Computed values

## B2 Mn1 Re1 [Amm2, #38]
r2SCAN, from the Fermi surface results
mean free-carrier plasma frequency ω$_{pl}$: 3.90 eV

## Ba1 Ge2 Ni2 [I4/mmm, #139]
r2SCAN, from the Fermi surface results
mean free-carrier plasma frequency ω$_{pl}$: 4.57 eV

## N4 Ta3 Ti1 [Pm$\bar{3}$m, #221]
r2SCAN, from the Fermi surface results
mean free-carrier plasma frequency ω$_{pl}$: 10.41 eV

## InNb3S6 [P6322]
r2SCAN, from the Fermi surface results
mean free-carrier plasma frequency ω$_{pl}$: 2.05 eV

## Nb2 S6 Ta1 Tl2 [R32, #155]
r2SCAN+rVV10, from the Fermi surface results
mean free-carrier plasma frequency ω$_{pl}$: 2.08 eV

## Br1 Cl3 In3 [R3c, #161]
r2SCAN+rVV10, from the Fermi surface results
mean free-carrier plasma frequency ω$_{pl}$: 1.43 eV

## Lu3 N4 Zr1 [P6$_{3}$/mmc, #194]
r2SCAN, from the Fermi surface results
mean free-carrier plasma frequency ω$_{pl}$: 0.45 eV

## Ge13 Os4 Pr3 [Pm$\bar{3}$n, #223]
r2SCAN, from the Fermi surface results
mean free-carrier plasma frequency ω$_{pl}$: 1.87 eV